Crystal, Space group, Functional, Result
ScCoIrB₂, #119, r2SCAN, ε_2 at 0.5 eV excluding the intraband (Drude) term 37; ε_2 at 0.75 eV excluding the intraband (Drude) term 33; ε_2 at 1 eV excluding the intraband (Drude) term 18; ε_2 at 1.25 eV excluding the intraband (Drude) term 15; ε_2 at 1.5 eV excluding the intraband (Drude) term 14; ε_2 at 2 eV excluding the intraband (Drude) term 20
ScTi₃Ni₄, #166, r2SCAN, ε_2 at 0.5 eV excluding the intraband (Drude) term 85; ε_2 at 0.75 eV excluding the intraband (Drude) term 55; ε_2 at 1 eV excluding the intraband (Drude) term 41; ε_2 at 1.25 eV excluding the intraband (Drude) term 28; ε_2 at 1.5 eV excluding the intraband (Drude) term 20; ε_2 at 2 eV excluding the intraband (Drude) term 13
ordered Ba₀.₅Ca₀.₅Ge₂, #71, r2SCAN, ε_2 at 3 eV excluding the intraband (Drude) term 13; ε_2 at 5 eV excluding the intraband (Drude) term 7.3
Mg₄ZnGa₃, #123, r2SCAN, ε_2 at 3 eV excluding the intraband (Drude) term 19; ε_2 at 5 eV excluding the intraband (Drude) term 1.7
Sc3Rh4As4, Immm, r2SCAN, ε_2 at 3 eV excluding the intraband (Drude) term 15; ε_2 at 5 eV excluding the intraband (Drude) term 8.8
Ca₄Mg₃Au, #123, r2SCAN, ε_2 at 3 eV excluding the intraband (Drude) term 5.4; ε_2 at 5 eV excluding the intraband (Drude) term 2.6
CoNi₂Sb₆, #162, r2SCAN, ε_2 at 0.5 eV excluding the intraband (Drude) term 14; ε_2 at 0.75 eV excluding the intraband (Drude) term 20; ε_2 at 1 eV excluding the intraband (Drude) term 24; ε_2 at 1.25 eV excluding the intraband (Drude) term 31; ε_2 at 1.5 eV excluding the intraband (Drude) term 50; ε_2 at 2 eV excluding the intraband (Drude) term 49
HoNiAl₄, #63, r2SCAN, ε_2 at 3 eV excluding the intraband (Drude) term 18; ε_2 at 5 eV excluding the intraband (Drude) term 8.1
Pd₃CuAu₂, #65, r2SCAN, ε_2 at 0.5 eV excluding the intraband (Drude) term 35; ε_2 at 0.75 eV excluding the intraband (Drude) term 30; ε_2 at 1 eV excluding the intraband (Drude) term 27; ε_2 at 1.25 eV excluding the intraband (Drude) term 24; ε_2 at 1.5 eV excluding the intraband (Drude) term 22; ε_2 at 2 eV excluding the intraband (Drude) term 15
LaCu₂Au₁₀, #69, r2SCAN, ε_2 at 3 eV excluding the intraband (Drude) term 9.3; ε_2 at 5 eV excluding the intraband (Drude) term 5.3
Sr₃Ni₂Cu₄P₆, #71, r2SCAN, ε_2 at 0.5 eV excluding the intraband (Drude) term 63; ε_2 at 0.75 eV excluding the intraband (Drude) term 40; ε_2 at 1 eV excluding the intraband (Drude) term 22; ε_2 at 1.25 eV excluding the intraband (Drude) term 16; ε_2 at 1.5 eV excluding the intraband (Drude) term 11; ε_2 at 2 eV excluding the intraband (Drude) term 7.0
LaAg₂Al, #194, r2SCAN, ε_2 at 0.5 eV excluding the intraband (Drude) term 68; ε_2 at 0.75 eV excluding the intraband (Drude) term 32; ε_2 at 1 eV excluding the intraband (Drude) term 14; ε_2 at 1.25 eV excluding the intraband (Drude) term 16; ε_2 at 1.5 eV excluding the intraband (Drude) term 18; ε_2 at 2 eV excluding the intraband (Drude) term 15
Ca₃LaZn₄, #123, r2SCAN, ε_2 at 0.5 eV excluding the intraband (Drude) term 97; ε_2 at 0.75 eV excluding the intraband (Drude) term 55; ε_2 at 1 eV excluding the intraband (Drude) term 24; ε_2 at 1.25 eV excluding the intraband (Drude) term 15; ε_2 at 1.5 eV excluding the intraband (Drude) term 15; ε_2 at 2 eV excluding the intraband (Drude) term 12
CaLa₂Zn₉, #166, r2SCAN, ε_2 at 3 eV excluding the intraband (Drude) term 9.1; ε_2 at 5 eV excluding the intraband (Drude) term 6.4
SmNiIn, P-62m, r2SCAN, ε_2 at 3 eV excluding the intraband (Drude) term 13; ε_2 at 5 eV excluding the intraband (Drude) term 6.2
Ag₃Au₅, #25, r2SCAN, ε_2 at 0.5 eV excluding the intraband (Drude) term 63; ε_2 at 0.75 eV excluding the intraband (Drude) term 31; ε_2 at 1 eV excluding the intraband (Drude) term 12; ε_2 at 1.25 eV excluding the intraband (Drude) term 6.0; ε_2 at 1.5 eV excluding the intraband (Drude) term 3.5; ε_2 at 2 eV excluding the intraband (Drude) term 1.6
chalcopyrite TlCuS₂, #122, r2SCAN, ε_2 at 3 eV excluding the intraband (Drude) term 4.3; ε_2 at 5 eV excluding the intraband (Drude) term 7.4
NiSnTe, #29, r2SCAN, ε_2 at 3 eV excluding the intraband (Drude) term 20; ε_2 at 5 eV excluding the intraband (Drude) term 7.2
NbSe3, P21/m, r2SCAN+rVV10, ε_2 at 3 eV excluding the intraband (Drude) term 15; ε_2 at 5 eV excluding the intraband (Drude) term 11
Y₂Ir₉B₆, #191, r2SCAN, ε_2 at 0.5 eV excluding the intraband (Drude) term 19; ε_2 at 0.75 eV excluding the intraband (Drude) term 13; ε_2 at 1 eV excluding the intraband (Drude) term 17; ε_2 at 1.25 eV excluding the intraband (Drude) term 24; ε_2 at 1.5 eV excluding the intraband (Drude) term 16; ε_2 at 2 eV excluding the intraband (Drude) term 12
BiNbSe₂, #166, r2SCAN, ε_2 at 0.5 eV excluding the intraband (Drude) term 108; ε_2 at 0.75 eV excluding the intraband (Drude) term 54; ε_2 at 1 eV excluding the intraband (Drude) term 32; ε_2 at 1.25 eV excluding the intraband (Drude) term 24; ε_2 at 1.5 eV excluding the intraband (Drude) term 17; ε_2 at 2 eV excluding the intraband (Drude) term 10
Zr₈Co₂C, #12, r2SCAN, ε_2 at 3 eV excluding the intraband (Drude) term 15; ε_2 at 5 eV excluding the intraband (Drude) term 9.0
NbCrMn4, F-43m, r2SCAN, ε_2 at 0.5 eV excluding the intraband (Drude) term 109; ε_2 at 0.75 eV excluding the intraband (Drude) term 57; ε_2 at 1 eV excluding the intraband (Drude) term 48; ε_2 at 1.25 eV excluding the intraband (Drude) term 48; ε_2 at 1.5 eV excluding the intraband (Drude) term 37; ε_2 at 2 eV excluding the intraband (Drude) term 26
RhTe₂, #12, r2SCAN, ε_2 at 3 eV excluding the intraband (Drude) term 18; ε_2 at 5 eV excluding the intraband (Drude) term 5.8
ordered Hf₀.₅Zr₀.₅Mo₂, #216, r2SCAN, ε_2 at 0.5 eV excluding the intraband (Drude) term 26; ε_2 at 0.75 eV excluding the intraband (Drude) term 24; ε_2 at 1 eV excluding the intraband (Drude) term 41; ε_2 at 1.25 eV excluding the intraband (Drude) term 44; ε_2 at 1.5 eV excluding the intraband (Drude) term 48; ε_2 at 2 eV excluding the intraband (Drude) term 41
LaZn12, I4/mmm, r2SCAN, ε_2 at 0.5 eV excluding the intraband (Drude) term 71; ε_2 at 0.75 eV excluding the intraband (Drude) term 51; ε_2 at 1 eV excluding the intraband (Drude) term 39; ε_2 at 1.25 eV excluding the intraband (Drude) term 36; ε_2 at 1.5 eV excluding the intraband (Drude) term 44; ε_2 at 2 eV excluding the intraband (Drude) term 43
MgCrAu₆, #123, r2SCAN, ε_2 at 3 eV excluding the intraband (Drude) term 8.9; ε_2 at 5 eV excluding the intraband (Drude) term 5.0
CrNi₂Ir, #119, r2SCAN, ε_2 at 3 eV excluding the intraband (Drude) term 23; ε_2 at 5 eV excluding the intraband (Drude) term 6.5
Sc₄Ag₃Sn, #123, r2SCAN, ε_2 at 3 eV excluding the intraband (Drude) term 8.5; ε_2 at 5 eV excluding the intraband (Drude) term 8.4
FePd, #129, r2SCAN, ε_2 at 3 eV excluding the intraband (Drude) term 12; ε_2 at 5 eV excluding the intraband (Drude) term 6.1
Lu₃Pd₂Ga₉, #71, r2SCAN, ε_2 at 3 eV excluding the intraband (Drude) term 18; ε_2 at 5 eV excluding the intraband (Drude) term 8.5
RuZn₁₅, #187, r2SCAN, ε_2 at 3 eV excluding the intraband (Drude) term 23; ε_2 at 5 eV excluding the intraband (Drude) term 4.2